| crystal | system | theory | remark | XPS chemical shift of Sn 3d5/2 vs. Sn bonded to 4 Cl in SnCl4(g) (adsorbate-free surface work function added) [eV] | initial-state Sn 3d5/2 binding energy shift (vs. Sn bound to 4 Cl in gaseous SnCl4, work function of the adsorbate-free surface added) [eV] | final-state (FS) term of the Sn 3d5/2 CLS (ref. Sn bound to 4 Cl in SnCl4 gas, adsorbate-free surface WF added) [eV] |
|---|---|---|---|---|---|---|
| bare Ir(111) slab | Sn atom (bonded to Ir of the surface) of intact adsorbed SnCl4, adsorbed at an areal density of 0.98/nm² | r²SCAN ΔSCF on r²SCAN+rVV10 geometries | not checked against measurements; partly dissociated, with a bond stretched by over 18%; at best metastable, as a reacted form is lower | -4.20 | -1.40 | -2.80 |